Mg adatom on a freestanding h-BN monolayer by HSE06 => stable charge state at midgap Fermi level 0.00 e, maximum stable defect charge q<sub>max</sub> 1 e, lower end of the range of stable charges 0.00 e
vacancy of W beside an adatom of H in free-standing monolayer 2H-WSe<sub>2</sub> by dielectric-dependent range-separated hybrid r²SCAN => stable charge state at midgap Fermi level 0.00 e, maximum stable defect charge q<sub>max</sub> 1 e, lower end of the range of stable charges -2 e
F adsorbed on free-standing single-layer 2H-WS<sub>2</sub> by HSE06 => stable charge state at midgap Fermi level 0.00 e, maximum stable defect charge q<sub>max</sub> 1 e, lower end of the range of stable charges -1 e
Ti on Te's site in free-standing monolayer 2H-MoTe2 by dielectric-dependent range-separated hybrid r²SCAN => stable charge state at midgap Fermi level 0.00 e, maximum stable defect charge q<sub>max</sub> 1 e, lower end of the range of stable charges -1 e
W on Mo's site beside a vacancy of Se in free-standing monolayer 2H-MoSe2 by HSE06 => stable charge state at midgap Fermi level 0.00 e, maximum stable defect charge q<sub>max</sub> 0.00 e, lower end of the range of stable charges -1 e
Mo-site Re paired with a neighbouring S vacancy in free-standing ML 2H-MoS<sub>2</sub> by r²SCAN+rVV10 => stable charge state at midgap Fermi level 0.00 e